Task: estimate the r2SCAN meta-GGA result for the cesium protactinium uranium oxide Cs2PaU3O12 (space group R-3m, rhombohedral).
Answer: Bader volume averaged over Cs sites 41.9 Å^3, Bader volume averaged over Pa sites 15.8 Å^3, Bader volume averaged over U sites 14.6 Å^3 and Bader volume averaged over O sites 17.2 Å^3

Task: estimate the r2SCAN meta-GGA result for Zr3PSe3 (space group P2_1/m, monoclinic).
Answer: 4d-projected local density of states at the Fermi level per eV per zirconium atom 0.66, 3p-projected local density of states at the Fermi level per eV per phosphorus atom 0.061 and 4p-projected local density of states at the Fermi level per eV per selenium atom 0.11

Task: estimate the r2SCAN meta-GGA result for Ag5Au6In (space group Immm).
Answer: perceptual lightness L* 90, colour parameter a* 2, b* coordinate in CIELAB colour space 17 and chroma C* 18

Task: estimate the r2SCAN meta-GGA result for the calcium hafnium oxide Ca2Hf7O16 (space group R-3, rhombohedral).
Answer: electron effective mass m_n* (density of states) 10 m0, N_C (300 K) 8.2e+20 cm⁻³, energy separation to the next conduction band 0.14 eV, effective mass of a hole (m*_h) 4.2 m0, hole density-of-states effective mass 4.5 m0 and effective valence band density of states (300 K) 2.4e+20 cm⁻³